First-principles data

Calculations on MoOCl4 adsorbed on Si(100)-(2×1), with one Cl on each dimer atom (coverage 0.85 per nm², intact) with r²SCAN+rVV10 (remark: the gap nearly closes, so it's sensitive to the cell and method) yield a shortest nonbonded distance from adsorbate Mo to surface Cl of 3.33 Å, a largest change in Mo-Cl bond length on adsorption of 0.010 Å and a largest change in Mo-O bond length on adsorption of -0.001 Å.